DFT results

HfO₂ (hafnia) (Pca2₁, #29), beryllium substituting for hafnium; r²SCAN (remark: this charge state isn't settled); Bader charge of the Be atom in charge state +2: 1.77 e; Bader charge of the Be atom in charge state +1: 1.76 e
bare GaN(112̄0) surface, reaction Be (adatom) + Ga (top layer) → Be (top layer) + Ga (adatom) (incorporation of an adatom), 1.14 nm² cell; r²SCAN+rVV10; Bader charge of the Be atom (as an adatom): 1.25 e; Bader charge of the Be atom (in the top layer): 1.72 e